Simulation summary

2H-AlN, Be$_{Al}$-Li$_{Al}$ complex, charge -1, spin 1, about C1 symmetry, nucleus: N with 3 Al at 1.89 to 1.90 Å and 1 Li at 2.30 Å, 3.44 Å from the atom with the most spin / r2SCAN on HSE06 geometries / ¹⁴N NQCC 4.76 MHz / ∫(ρ↑ − ρ↓) dV over the atom's Voronoi cell 0.659 electrons
bare 4H-SiC(11-20), C atom (bonded to H and 2 C; one of 2 alike) of intact adsorbed aniline, coverage 0.93 per nm² / HSE06 ΔSCF on r2SCAN+rVV10 geometries (remark: not checked against measurements) / C 1s XPS chemical shift vs. C bonded to H and 2 C in gaseous aniline, mean of 2 such atoms -0.26 eV
hafnon (HfSiO$_{4}$), Ni$_{i}$ / r2SCAN with HSE06 band edges (remark: a lower state may be missing) / zero-phonon line for electron capture in charge state +2 3.88 eV / Franck–Condon shift for electron capture at charge +2 1.51 eV / mean phonon energy of the q → q − 1 electron-capture transition with q = +2 60 meV / S (Huang–Rhys, lower bound) for e⁻ capture at q = +2 25.1 / classical nonradiative multiphonon (NMP) barrier for electron capture in charge state +2 0.93 eV / free-to-bound emission linewidth at room temperature (electron capture in charge state +2) 0.78 eV
clean, distorted cubic TaN(100) surface, surface Ta atom (bonded to 5 N, and to Cl of the adsorbate; 0.6 Å below the adsorbate-free surface's top heavy atom; one of 3 alike) beside intact adsorbed SiHCl3, coverage 0.65 per nm² / RPBE ΔSCF on r2SCAN+rVV10 geometries (remark: its lab check passed, but had no case like this; the thin slab distorts; the surface is metastable, as it has a lower form; partly dissociated, with a bond stretched by over 18%; the slab is probably too thin, so it may be 0.4 eV off; at best metastable, as a reacted form is lower) / Ta 4f7/2 BE shift from the substrate signal -0.06 eV
reaction CuH* → Cu* + H* on Al/Cu-terminated θ-CuAl2(101) / rev-vdW-DF2 (remark: this method puts whole depositions too far uphill) / energy of reaction with all species adsorbed separately -0.14 eV
loss of one H⁺ and 2 H$_{2}$O from [Bi(C$_{4}$H$_{5}$O$_{6}$)(H$_{2}$O)$_{7}$]²⁺ to give [Bi(C$_{4}$H$_{4}$O$_{6}$)(H$_{2}$O)$_{5}$]⁺ in aqueous solution, ligand, in any protonation state: L-tartrate / LC-ωPBE-D3(BJ)/SMD//B3LYP-D4 with no outer waters and a literature proton hydration energy (remark: the same calculation in ωB97M-V/SMD missed its lab check; the method's mean absolute error on like measurements is 4.1 log units) / acid dissociation exponent at 25 °C -4.7
chlorine incorporated in place of oxygen in an amorphous oxide of In, Ga and Zn in the atomic ratio 4:2:3, charge -1, as a chloride ion, with two electrons trapped near it, with Cl bonded to In at 2.66 Å, In at 2.75 Å, In at 2.78 Å, In at 2.81 Å, In at 2.97 Å / r²SCAN (remark: a learned potential made the glass; in a larger cell the conduction band may take its electrons) / largest harmonic vibrational wavenumber with only the defect atoms free to move 250 cm-1 / net charge on that Cl (Bader partitioning) -0.72 e
the gas-phase dissociative ionization e⁻ + MoOCl(OiPr) → MoOCl⁺ + OiPr + 2 e⁻ / CCSD(T)//ωB97X-D3(BJ) (remark: not checked against measurements; some of this molecule's thresholds have a large triples correction) / thermodynamic energy threshold E$_{thr}$ at 0 K 12.64 eV
BAs (F-43m), Au on B's site at the As core of the 90° Shockley partial, Burgers vector 1/6⟨112⟩, line along ⟨110⟩, glide plane (111), core structure: glide set, with the double-period reconstruction, one defect per 13.5 Å of line / HSE06 on r2SCAN geometries (remark: not checked against measurements) / stable q (core site, E$_{F}$ 46% of the way from VBM to CBM) -2 e / most stable charge state in the bulk with the Fermi level 46% of the way up the gap -1 e / ε(+1/0) − E$_{VBM}$ in the bulk 0.21 eV / ε(0/-1) − E$_{VBM}$ in the bulk 0.70 eV / ε(-1/-2) − E$_{VBM}$ in the bulk 1.36 eV
Ge-H bond cleavage of cluster GeH(SiH$_{3}$)$_{2}$-H (SiGe model) by HF$_{2}$⁻(aq) with NH$_{4}$⁺(aq), 3 further explicit waters, etchant at 1 mol/L, its parts already together, direct path with no adduct / ωB97M-V/SMD//B3LYP-D4 (remark: this method missed its lab check; ωB97M-V's barriers for Ge and SiGe are far above those from measured etch rates) / effective activation Gibbs energy at 25 °C (maximum rise above the lowest preceding minimum, reactants included) 132.9 kJ/mol / base-10 logarithm of the per-bond Eyring rate in s⁻¹ at 25 °C and a pre-associated etchant concentration of 1 mol L⁻¹ -10.5
missing oxygen atom with 2 added hydrogen atoms near the GaN(0001)/Al$_{2}$O$_{3}$ interface, 2.7 Å into the amorphous Al2O3 from interface 1, the Ga face, (0001), of GaN against Al2O3 / TASK (remark: one site in one model; a metastable level in HSE06; the passivant doesn't stay bonded at the defect; includes a wider rearrangement of the stack; the defect moves or rebonds away from this site; the same calculation in HSE06 missed its lab check) / +4/+3 trap level above the GaN valence band edge 2.15 eV
α-cristobalite SiO2(101) with 4.9 Si-CH3 per nm², etch step (*O)3Si(CH3) + HF(g) + H2O(g) → (*O)3SiF + CH4(g) + H2O(g) (HF replacing CH3, with H2O as the proton's relay), 1.63 nm² cell / HSE06-D3(BJ)//r2SCAN+rVV10 with a ωB97M-V cluster correction (remark: r2SCAN+rVV10 missed its lab check on barriers) / intrinsic activation barrier (referenced to the adsorbed reactants) 2.17 eV / E$_{TS}$ (relative to separated reactants) 1.36 eV / E(TS) − E(adsorbed products) 3.33 eV
gas-phase ligand-exchange reaction Rh(CH$_{2}$CHCH$_{2}$)$_{3}$ + TiCl$_{4}$ → Rh(CH$_{2}$CHCH$_{2}$)$_{2}$Cl + Ti(CH$_{2}$CHCH$_{2}$)Cl$_{3}$ / r2SCAN-D4//ωB97X-D3(BJ) (remark: not checked against measurements; part of the path wasn't followed, so the barrier may be higher; a lower saddle may exist) / enthalpy of the singlet transition state for step 1 of 2 relative to the separated reactants at 298 K 63.3 kJ/mol
amorphous In-Zn mixed oxide with a molar In-to-Zn ratio of 5:1, O atom (bonded to 3 In and 1 Zn; 3.62 Å from the defect) at interstitial H (charge -1; as a hydroxyl; nearest metals Zn at 2.5 Å, Zn at 2.6 Å, In at 2.7 Å, In at 2.7 Å and In at 2.8 Å) / LAK on r2SCAN geometries (remark: such values missed their lab check; a learned potential made the glass; it may ionize in a larger cell; metals trap two of the electrons, and in HSE06 such forms are almost never as stable as charge +1; the sign means little, as η is near 1) / oxygen-17 quadrupolar coupling C_Q 2.49 MHz
the product complex of the gas-phase ligand exchange AlHF2 + SiH4 → AlH2F + SiH3F, singlet / ωB97X-D3(BJ) / ΔS with respect to the free reactants at 298 K and 1 bar -130.4 J/(mol K) / net Hirshfeld charge on the first reactant moiety -0.12 e
gaseous InF3(thf), name: trifluoro(tetrahydrofuran)indium / G0W0@ωB97X-D3(BJ)//ωB97X-D3(BJ) (remark: not checked against measurements) / negative of the energy of occupied level 8 relative to vacuum, counted from the highest, degenerate levels grouped 14.3 eV / negative of the energy of occupied level 9 relative to vacuum, counted from the highest, degenerate levels grouped 15.4 eV / negative of the energy of occupied level 10 relative to vacuum, counted from the highest, degenerate levels grouped 15.8 eV / negative of the energy of occupied level 11 relative to vacuum, counted from the highest, degenerate levels grouped 16.2 eV / negative of the energy of occupied level 12 relative to vacuum, counted from the highest, degenerate levels grouped 16.5 eV / negative of the energy of occupied level 13 relative to vacuum, counted from the highest, degenerate levels grouped 18.3 eV
the gas-phase silylation HfI4 + SiH2Cl2 → Hf(SiHCl2)I3 + HI / ωB97X-D3(BJ) / entropy change from separated reactants to the transition state on the singlet potential energy surface at 298 K and 1 bar -157.5 J/(mol K) / ZPE contribution to ΔH‡ relative to the separated reactants on the singlet surface -6.5 kJ/mol
clean (111) surface of iridium, loss peak (mostly the umbrella of CH3 bonded to N) in the infrared difference spectrum (after less before, reacting groups only, field normal to the surface, 20 cm-1 line width) of the step NMe2* + H* → HNMe2 (earlier: HNMe2 dissociates at a bond to H), 1.0 nm² cell / r2SCAN+rVV10 (remark: such values missed their lab check in r2SCAN+rVV10; the product may have lower forms) / harmonic frequency 1440 cm-1
LaAlO$_{3}$ (amorphous), reaction Al-O + CH3OH → Al-OCH3 + H-O of one molecule with one Al-O bond, at one 1.72 Å bond picked for a low transition state, with the attacked Al bonded to 4 O, and the leaving O to 1 Al and 2 La at angles of 103° and 143° to the bond / PBE0-D3(BJ) on r2SCAN+rVV10 geometries (remark: the same calculation in r2SCAN+rVV10 missed its lab check on reaction energies; a learned potential made the glass; other bonds change too; the search is unsure in glasses with a metal; the attacked bond doesn't fully break) / reaction energy ΔE referenced to the isolated molecule and the bare glass, negative if favorable 0.47 eV
the reactant complex of the gas-phase oxidative addition NbHCp2 + Si2H6 → NbH(SiH3)2Cp2, triplet / ωB97M-V//ωB97X-D3(BJ) (remark: not checked against measurements) / 298 K enthalpy referenced to the isolated reactants -13.9 kJ/mol
initially bare SrO-terminated tetragonal SrTiO$_{3}$(001) surface with 2 F in place of each of 0.8 O per nm², 1.21 nm² cell / HSE06//r2SCAN+rVV10 / vacuum level shift relative to the unmodified surface, referenced to the electrostatic potential deep in the slab 0.66 eV
reaction AlCpCl2* → AlCpCl* + Cl* on Al-terminated NiAl(100) / optB88-vdW//rev-vdW-DF2 (remark: this method puts whole depositions too far uphill; an adsorbate's ring lies on the surface, and has nearly left its metal) / energy of reaction with all species adsorbed separately -0.17 eV
vacancy on the Si site with added H near the HfO$_{2}$/Si(001) interface, 3.1 Å into the Si from interface 1, the upper (001) face of Si against HfO2 / HISS (remark: one site in one model; not checked against measurements) / energy gain on capture of a free H atom (positive if bound) without change of the charge state -1 3.17 eV / energy gain on capture of a free H atom (positive if bound) without change of the charge state -2 2.86 eV / E$_{bind}$ (isolated H atom reference, E$_{F}$ = E$_{CBM}$(Si), > 0 if bound) 3.10 eV
gas-phase oxidative addition NbHCp2 + CH3OH → NbH2(CH3O)Cp2 / PW6B95-D3(BJ)//ωB97X-D3(BJ) (remark: the same calculation in ωB97M-V missed its lab check on transition metals' reaction enthalpies; the path may end in a higher isomer of the product) / ΔH of reaction at 298 K -94.3 kJ/mol